First-principles data

Within HISS, FeGaGe in F-43m is found to have an incompressibility of 133 GPa.
Within HSE06, LaIrGe2Sn in I4mm is found to have an incompressibility of 108 GPa.
Within PET-OMat-S (machine-learned potential), Y2RuZn2 in I4/mmm is found to have an incompressibility of 71 GPa.
NbPdSi in I4mm was studied in PBEsol, where its incompressibility equals 202 GPa.
ScPt6Zn in P4/mmm was studied in PBEsol, where its incompressibility equals 236 GPa.
Mg4SSe2Te in Pmm2 was studied in MACE-MPA-0+D3(BJ) (machine-learned potential), where its incompressibility equals 50 GPa.
Within HSE12s, Au2AgIn2Sn in P-4m2 is found to have an incompressibility of 69 GPa.
ordered W2Si0.25Ge0.75 in P422 was studied in HSE06, where its incompressibility equals 283 GPa.
Within PET-OMAD-S (machine-learned potential), NaCu3S2 in P-3m1 is found to have an incompressibility of 23 GPa.
Within HSE06, HfTaNiSi3 in Amm2 is found to have an incompressibility of 157 GPa.
Within PBEsol, Ba2NbS2Se2 in I4/mmm is found to have an incompressibility of 64 GPa.
Within PET-OMAD-S (machine-learned potential), GaAl2P3 in Imm2 is found to have an incompressibility of 81 GPa.
Within PBEsol, Ba5CaGa2O2 in I4/mmm is found to have an incompressibility of 38 GPa.
Na2AlGaS4 in I-4 was studied in PET-OMat-S (machine-learned potential), where its incompressibility equals 36 GPa.
Sc2Co3PtAg2 in Fmmm was studied in PBEsol, where its incompressibility equals 156 GPa.
MoRh6Al in P4/mmm was studied in PBEsol, where its incompressibility equals 274 GPa.